hybrid DFT (HSE06) predicts that InCuGeS3 in Ama2, no. 40 has a calculated direct band gap of 1.613 eV.